hexagonal gold carbide (Au₂C) [#194], same cell size and shape as Au₂B; DFT-PBEsol; lowest optical phonon frequency at Γ (imaginary shown as negative) -34.55 cm⁻¹
monoclinic sodium thallium indium bromide (Na₂TlInBr₄) [#10], ε_[100] = -1.5%, uniaxial; DFT-HSE06; calculated band-gap energy 3.25 eV
rhombohedral STe₄Zn₅ [#160]; r2SCAN+D4 (remark: doubtful: it includes the strain energy of another functional's geometry); formation energy -0.60 eV atom⁻¹
rhombohedral Pb₅SSe₂Te₂ [#166]; DFT-r2SCAN (remark: without LO-TO splitting); highest-frequency Γ mode without LO–TO splitting 197 cm⁻¹